{"formula": "BaAlAu2Ga", "sg": "I-4m2", "case": "on the lattice of BaMgAu2Ga", "xc": "DFT (PBEsol)", "ρ_0λ along c [10⁻¹⁶ Ω m²]": 22.08}
{"formula": "Zr6C5", "sg": "C2/m", "xc": "DFT (r2SCAN)", "crystallographic density D_x [g/cc]": 6.393, "average nearest-neighbor distance ⟨d_NN⟩ [Å]": 2.272, "unit-cell parameter a [Å]": 5.787, "lattice parameter b [Å]": 10.00, "unit-cell parameter c [Å]": 5.786, "lattice angle β of the conventional cell [°]": 109.6}
{"formula": "TiAl2", "sg": "P6222", "case": "on the lattice of TiSi2", "xc": "HISS", "lowest zone-center optical phonon frequency (negative if imaginary) [cm-1]": -156.5}
{"formula": "W3Co", "sg": "Pm-3n", "case": "on the lattice of V3Co", "xc": "TM", "electronic density of states near the Fermi level (within about 0.2 eV) [states/eV per atom]": 1.000, "spin polarization around the Fermi energy [%]": -19.87, "largest local magnetic moment (spin contribution) [μB]": 0.650}
{"formula": "tetragonal KAlSnO₄", "sg": "No. 82", "xc": "DFT (PBEsol)", "lowest zone-center optical phonon frequency (negative if imaginary) [cm-1]": 93.43, "mean high-frequency relative permittivity": 2.807, "mean long-wavelength refractive index": 1.675, "n_e − n_o": -0.005}
{"formula": "rhombohedral Ca₂Cu₃Sb", "sg": "No. 166", "xc": "r2SCAN+D3(BJ)", "calculated E_g [eV]": 0.00}
{"formula": "Pb4S3Se", "sg": "P4/mmm", "case": "on the lattice of Ca4S3Se", "xc": "DFT (LDA)", "calculated E_g [eV]": 0.00}
{"formula": "monoclinic HfTaWMo", "sg": "No. 6", "xc": "PET-OMat-S (machine-learned potential)", "average volume per atom [Å³/atom]": 17.7}
{"formula": "tetragonal LaFeSb₂", "sg": "No. 129", "xc": "DFT (r2SCAN)", "remark": "not the ground state; doubtful", "electronic density of states near the Fermi level (within about 0.2 eV) [states/eV per atom]": 0.668}
{"formula": "HgSiTe", "sg": "Pmn21", "xc": "hybrid DFT (HSE06)", "E_f [eV/atom]": 0.18}
{"formula": "orthorhombic Al₃PAsSb", "sg": "No. 21", "case": "-3% uniaxial strain along [010]", "xc": "optB88-vdW", "calculated smallest direct gap [eV]": 1.291}
{"formula": "monoclinic Lu₄Si₃GeO₁₄", "sg": "No. 6", "xc": "DFT (r2SCAN)", "average of the 7 shortest interatomic distances from the Lu site [Å]": 2.304}